r2SCAN meta-GGA gives a Ga atom (bonded to 5 O; 3.03 Å from the defect) at interstitial H (charge -1; as H on metal; nearest metals In at 1.8 Å, Ga at 2.5 Å, Ga at 2.7 Å, Ga at 2.9 Å and Ga at 3.0 Å) in non-crystalline In-Ga oxide of metal composition In:Ga = 1:5 (remark: not checked against measurements; a learned potential made the glass; usually not the lowest form at this charge; without the cell's charged background, about 0.2 eV higher per unit of positive charge; with the core hole its sign may differ) an initial-state Ga 1s binding energy relative to the average for gallium in the defect-free film of 0.26 eV and an initial-state contribution to the Ga 1s binding energy shift, referenced to the same atom with no defect present of 0.05 eV.
r2SCAN meta-GGA predicts that a Ga atom (bonded to 4 O; 3.38 Å from the defect) at an O vacancy (charge 0; the missing O was bonded to 3 Ga; nearest metals Ga at 1.5 Å, Ga at 1.6 Å, Ga at 2.1 Å, Ga at 3.2 Å and Ga at 3.4 Å) in amorphous-phase Ga<sub>2</sub>O<sub>3</sub> (remark: not checked against measurements; a learned potential made the glass; with the core hole its sign may differ) has an initial-state Ga 1s binding energy relative to the average for gallium in the defect-free film of 0.40 eV and an initial-state contribution to the Ga 1s binding energy shift, referenced to the same atom with no defect present of 0.23 eV.
r2SCAN meta-GGA gives a Ga atom (bonded to 4 O; 3.45 Å from the defect) at an O vacancy holding one H (charge +1; as H on metal; the missing O was bonded to 3 Ga; nearest metals Ga at 1.8 Å, Ga at 2.0 Å, Ga at 2.5 Å, Ga at 3.4 Å and In at 3.6 Å) in amorphous 1:4:1 indium-gallium-zinc oxide (remark: not checked against measurements; a learned potential made the glass; without the cell's charged background, about 0.2 eV higher per unit of positive charge; with the core hole its sign may differ) an initial-state Ga 1s binding energy relative to the average for gallium in the defect-free film of 0.01 eV and an initial-state contribution to the Ga 1s binding energy shift, referenced to the same atom with no defect present of 0.15 eV.
r2SCAN meta-GGA predicts that a Ga atom (bonded to 5 O; 3.98 Å from the defect) at an O vacancy holding two H (charge +2; as one H on metal and a hydroxyl; the missing O was bonded to 2 Ga and 1 Zn; nearest metals Ga at 1.7 Å, Ga at 1.9 Å, Zn at 2.3 Å, Zn at 2.7 Å and Ga at 3.4 Å) in non-crystalline Ga-Zn oxide of metal composition Ga:Zn = 1:1 (remark: not checked against measurements; a learned potential made the glass; without the cell's charged background, about 0.2 eV higher per unit of positive charge; with the core hole its sign may differ) has an initial-state Ga 1s binding energy relative to the average for gallium in the defect-free film of 0.10 eV and an initial-state contribution to the Ga 1s binding energy shift, referenced to the same atom with no defect present of 0.19 eV.
r2SCAN meta-GGA predicts that a Ga atom (with a share of the trapped electrons; neighbours O at 1.86, 1.94 and 1.94 Å; nearest metal Ga at 2.54 Å; 4.01 Å from the defect) at interstitial H (charge -1; as a hydroxyl; nearest metals Ga at 2.3 Å, Ga at 2.3 Å, Zn at 3.0 Å, Ga at 3.0 Å and Ga at 3.1 Å) in non-crystalline Ga-Zn oxide of metal composition Ga:Zn = 5:1 (remark: not checked against measurements; a learned potential made the glass; the structure isn't a minimum in HSE06; metals trap two of the electrons; without the cell's charged background, about 0.2 eV higher per unit of positive charge; with the core hole its sign may differ) has an initial-state Ga 1s binding energy relative to the average for gallium in the defect-free film of 0.12 eV and an initial-state contribution to the Ga 1s binding energy shift, referenced to the same atom with no defect present of 0.31 eV.
r2SCAN meta-GGA gives a Ga atom (bonded to 4 O; 3.64 Å from the defect) at interstitial H (charge -1; as a hydroxyl; nearest metals Ga at 2.4 Å, Zn at 2.5 Å, Zn at 3.1 Å, Ga at 3.1 Å and Zn at 3.2 Å) in non-crystalline Ga-Zn oxide of metal composition Ga:Zn = 2:1 (remark: not checked against measurements; a learned potential made the glass; it may ionize in a larger cell; metals trap two of the electrons; without the cell's charged background, about 0.2 eV higher per unit of positive charge; with the core hole its sign may differ) an initial-state Ga 1s binding energy relative to the average for gallium in the defect-free film of -0.43 eV and an initial-state contribution to the Ga 1s binding energy shift, referenced to the same atom with no defect present of -0.36 eV.